According to r2SCAN-D4/SMD//B3LYP-D4, the conversion of [PH(O)₂F]⁻ and H₂O to [PH(O)₂(OH)]⁻ and HF in water (undissociated molecules at 1 mol/L in pure water, no explicit solvent) (remark: checked against only a few measurements; the continuum hydrates HF too weakly) has a Gibbs free energy of reaction at 25 °C of 32.3 kJ/mol.
At the r2SCAN+rVV10 level, the band of the antisymmetric Si-H stretch of SiH3 bonded to Si (one mode per cell) at the reacting site after the step SiH4(g) → SiH3* + H* (at the two atoms of one dimer (bare Si and bare Si)) on clean Si0.25Ge0.75(001)-2×1 (2.5 nm² cell) (remark: not checked against measurements; this method's intensities are noisy on Si and Ge, and weak ones by twofold or more; the product may have lower forms) shows an absolute IR intensity A per cell (E-field perpendicular to the surface) of 0.5 km/mol.
According to transition-state theory on RPBE with PBEsol's prefactor, a single Cu adatom at a close-packed Cu(100) step with Ti occupying half of the edge sites in alternation (remark: the same calculation in r2SCAN+rVV10 missed its lab check on barriers; the added element's arrangement is assumed) has a k_edge per path for hopping along the step foot (T = 25 °C) of 1.4e+07 s⁻¹, a k_edge per path for hopping along the step foot (T = 100 °C) of 1.7e+08 s⁻¹, a k_edge per path for hopping along the step foot (T = 250 °C) of 3e+09 s⁻¹ and a k_edge per path for hopping along the step foot (T = 400 °C) of 1.5e+10 s⁻¹.
According to RPBE//rev-vdW-DF2, the reaction Ru(chd)(CO)3* → Ru(chd)(CO)2* + CO* on Ru(0001) precovered with 7.5 NH per nm² (1.59 nm² cell, chd: 1,3-cyclohexadiene) (remark: the top lies below the separated reactants or products) has a transition-state energy referenced to the vapor-phase reactant of 0.08 eV and an ETS(covered) − ETS(clean), both relative to the gas phase of 1.13 eV.
At the ωB97M-V//ωB97X-D3(BJ) level, gaseous CHFCl2 (name: dichlorofluoromethane) shows a ΔE for cation relaxation from the neutral equilibrium structure of -0.53 eV.
According to r2SCAN+rVV10, Mn adatom on a free-standing 1H-WS₂ monolayer with a V_S2 column vacancy (top and bottom S of the same column missing) (remark: not checked against measurements; assumes that the spin changes freely) has an activation energy for penetration of the sheet from the site where it lands of 4.16 eV.
At the one-shot HSE06 on r2SCAN+rVV10 orbitals and geometries level, a substrate-free film of 10 cation layers cut parallel to (11-20) from a wurtzite-type GaN crystal (P63mc) (with 4 H2O taken up on each face per 29 Å² cell) (remark: the same calculation in r2SCAN+rVV10 missed its lab check) shows a surface formation energy (mean of both faces, relative to the crystal and free H2O at 0 K) of -1.30 J m-2 and an average adsorption energy E_ads per H₂O molecule, referenced to the clean slab (negative if favourable) of -1.417 eV.
At the LAK on r2SCAN geometries level, an O atom (bonded to 1 In, 1 Ga and 2 Zn; 3.17 Å from the defect) at an O vacancy (charge +2; the missing O was bonded to 2 In and 1 Zn; nearest metals Zn at 2.0 Å, In at 2.5 Å, In at 2.6 Å, Zn at 2.8 Å and Zn at 3.0 Å) in amorphous InGaZnO4 (cooled at 270 K/ps) (remark: such values missed their lab check; a learned potential made the glass; includes a lasting rearrangement of the glass; the sign means little, as η is near 1) shows an oxygen-17 quadrupolar coupling C_Q of -2.14 MHz.
According to transition-state theory on rev-vdW-DF2//r2SCAN+rVV10, H2 adsorbed on a full inhibitor layer of benzotriazole (bound by benzotriazole + OH* → C6H4N3* + H2O; 2.1 per nm²) on a-SiO₂ (4.1 OH/nm²) (1.45 nm² cell) (remark: r2SCAN+rVV10 missed its lab check on layers' densities and losses; one patch of a glass that a learned potential made; the slab has a lower form) has a log10 of the rate coefficient for molecular desorption in s⁻¹ at 150 °C of 12.3, a log10 of the rate coefficient for molecular desorption in s⁻¹ at 250 °C of 12.2, a log10 of the rate coefficient for molecular desorption in s⁻¹ at 350 °C of 12.2 and a log10 of the rate coefficient for molecular desorption in s⁻¹ at 450 °C of 12.2.
According to RPBE-D3//r2SCAN+rVV10, hydroxylated monoclinic ZrO₂(-111) (4.5 bridging OH per nm²) with adsorbed N₂O (coverage 0.75 per nm², intact) (remark: not checked against measurements) has an adsorption energy (negative if bound) of -0.27 eV.
According to transition-state theory on HSE06-D3(BJ)//r2SCAN+rVV10, the reaction Ru(tmm)(CO)3 → Ru(tmm)(CO)2* + CO (Ru(tmm)(CO)3 = tricarbonyl(trimethylenemethane)ruthenium) at a full inhibitor layer of acetic acid (bound by AcOH + OH* → C2H3O2* + H2O; 4.1 per nm²), less one molecule per cell, on amorphous MoO₃ with an OH density of 4.1 nm⁻², as a model of native Mo oxide (1.46 nm² cell, gas at 10 Pa) (remark: not checked against measurements; a structure isn't fully relaxed; from a constrained structure, not a true saddle; one patch of a glass that a learned potential made; the reference layer relaxed to a lower form; with estimated vibrations) has a log10(k/s⁻¹) from the adsorbed state at 250 °C of -3.6.
At the harmonic transition-state theory on optB88-vdW//rev-vdW-DF2 level, the elementary step CH₃NH₂* + * → CH₂NH₂* + H* on RuAl(100) with Al termination (remark: the same calculation in rev-vdW-DF2 missed its lab check on barriers; the program warned about an electronic state) shows a log10 of the forward rate constant in s⁻¹ at 200 °C of -2.4, a log10 of the forward rate constant in s⁻¹ at 300 °C of 0.2 and a log10 of the forward rate constant in s⁻¹ at 400 °C of 2.0.
According to B2GP-PLYP-D3(BJ)//ωB97X-D3(BJ), the gas-phase dissociative electron attachment e⁻ + WH2Cl4 → WHCl4 + H⁻ (remark: not checked against measurements) has a 0 K thermochemical limit for the reaction of 1.47 eV.
According to r2SCAN-D4//ωB97X-D3(BJ), dissociative electron attachment to gas-phase Sb(SiH₃)₂ forming SiH₃⁻ and Sb(SiH₃) (remark: not checked against measurements) has a 0 K thermochemical limit for the reaction of 0.98 eV.
At the ωB97M-V//ωB97X-D3(BJ) level, the gas-phase dissociation c-C4H7F⁺ → C4H6F⁺ (SMILES F[C]1CCC1) + H (parent molecule: fluorocyclobutane) (remark: not checked against measurements) shows an E_diss at 0 K of 1.33 eV.
At the DD-PBE0 + transition-state theory with r2SCAN prefactors level, hydrogen interstitial defect in amorphous In-Sn-Zn oxide of metal composition In:Sn:Zn = 3:1:2 (145-atom sample no. 4) (remark: a learned potential made the glass; the activation energy is too high, to judge by measurements) shows a log₁₀(D / cm² s⁻¹) in charge state +1 at 100 °C of -16.7, a log₁₀(D / cm² s⁻¹) in charge state +1 at 200 °C of -13.6, a log₁₀(D / cm² s⁻¹) in charge state +1 at 300 °C of -11.6 and a log₁₀(D / cm² s⁻¹) in charge state +1 at 400 °C of -10.2.
According to HSE06 + Boltzmann transport with a constant mean free path, LiGa [Fd-3m] (r2SCAN structure) (remark: the same calculation in r2SCAN missed its lab check; may not be converged) has an ordinary RH (295 K, B → 0) of 21.0 ×10⁻¹⁰ m³/C.
According to PBEsol ΔSCF on r2SCAN+rVV10 geometries, a surface Ta atom (bonded to H and 5 N; 0.5 Å below the adsorbate-free surface's top heavy atom) beside reacted SiHMe3 (split into C3H9Si (on N) and H (on Ta)) on clean, distorted cubic TaN(100) surface (coverage 0.65 per nm²) (remark: its lab check passed, but had no case like this; the thin slab distorts; the surface is metastable, as it has a lower form; the slab is probably too thin, so it may be 0.4 eV off; other products may be lower) has a Ta 4f7/2 relative binding energy (substrate line set to zero) of -0.48 eV.
According to ωB97M-V//ωB97X-D3(BJ), the gas-phase ion-pair formation e⁻ + Zr(NMe2)3 → Zr(NMe2)2⁺ + NMe2⁻ + e⁻ (remark: not checked against measurements) has a 0 K thermochemical limit for the reaction of 8.86 eV.
According to ωB97X-D3(BJ), gaseous ZrCp2Me⁺ (singlet, cation of: bis(cyclopentadienyl)(methyl)zirconium) has a ZPE correction of 5.611 eV.
At the HSE06-D3(BJ)//r2SCAN+rVV10 with a ωB97M-V cluster correction level, the reaction SiHCl3(g) → SiHCl2* + Cl* (dissociative adsorption) at the two atoms of one dimer (bare Si and bare Si) on otherwise H-covered Si(001)-2×1, with one C atom just under the site (2.36 nm² cell) (remark: not checked against measurements) shows a reactant adsorption energy (negative if bound) of -0.56 eV and an E_rxn (product vs. separated reactants) of -2.75 eV.
According to ωB97M-V//ωB97X-D3(BJ), the gas-phase dissociation Mg(OMe)2⁻ → Mg(OMe)⁻ + OCH3 (remark: not checked against measurements) has an E_diss at 0 K of 3.03 eV.
According to PBEsol on HSE06 geometries, antimony at a substitutional site next to carbon at a substitutional site (Sb_Si–C_Si) in Si-I (charge 0, spin 1/2, about C3v symmetry, nucleus: Si with 1 C at 1.94 Å and 3 Si at 2.36 to 2.41 Å, 1.94 Å from the atom with the most spin, mean of 3 alike) has a Voronoi atomic spin population ρ of 0.014 electrons.
According to HSE06, O vacancy with 2 added H atoms near the amorphous Al₂O₃/amorphous InGaZn₄O₇ interface (5.2 Å into the amorphous Al2O3 from interface 1) (remark: one site in one model; not checked against measurements) has an Eb relative to 2 free H atoms (positive if bound), at fixed charge q = 0 of 5.44 eV.